When CoRu3Sb9Te3 (#146) is calculated with r2SCAN meta-GGA, the bulk modulus is 95 GPa.